Simulation summary

At the r²SCAN level, TaNi2Rh [No. 38] shows a volume of 12.9 Å^3/atom. At the r²SCAN+U+rVV10 level, CsBiMnCl6 [No. 149] shows a volume of 34.2 Å^3/atom. At the r²SCAN+rVV10 level, AcMg3Sb3 [No. 148] shows a volume of 32.2 Å^3/atom. At the r²SCAN+rVV10 level, Tl2SiSe2S [No. 12] shows a volume of 27.8 Å^3/atom.